First-principles data

Within DFT (r2SCAN), EuLiSb [P6_3/mmc, No. 194] is found to have a rigidity modulus of 32 GPa and a Young modulus of 74 GPa.
Within r2SCAN+U, λ-manganese dioxide is found to have a rigidity modulus of 75 GPa and a Young modulus of 185 GPa.
Within DFT-PBE, Hf2Lu2BS3 [R-3m, No. 166] (no spin) is found to have a rigidity modulus of 72 GPa and a Young modulus of 179 GPa.
HgPdLa [P-62m, No. 189] was studied in DFT (r2SCAN), where its rigidity modulus equals 25 GPa and its Young modulus equals 68 GPa.
Within DFT (r2SCAN), Pd2SrAs2 [I4/mmm, No. 139] is found to have a rigidity modulus of 38 GPa and a Young modulus of 99 GPa.
Within DFT (r2SCAN), RhSi2 [Fm-3m, No. 225] is found to have a rigidity modulus of 21 GPa and a Young modulus of 61 GPa.
Within DFT (r2SCAN), neodymium oxysulfide [P-3m1, No. 164] is found to have a rigidity modulus of 60 GPa and a Young modulus of 154 GPa.
α-sodium hydroxide was studied in DFT-PBE, where its rigidity modulus equals 14.5 GPa and its Young modulus equals 35 GPa.
Within r2SCAN+rVV10, Mo2LiO4 [C2/m, No. 12] is found to have a rigidity modulus of 75.7 GPa and a Young modulus of 190 GPa.
Within DFT (r2SCAN), HfSc3GeSi7 [Pmm2, No. 25] is found to have a rigidity modulus of 77 GPa and a Young modulus of 183 GPa.
Within DFT (r2SCAN), AuPtV6 [Pm-3, No. 200] (no spin) is found to have a rigidity modulus of 99 GPa and a Young modulus of 259 GPa.
Within r2SCAN+rVV10, NbKrBr5 [P-1, No. 2] (no spin) is found to have a rigidity modulus of 5 GPa and a Young modulus of 13 GPa.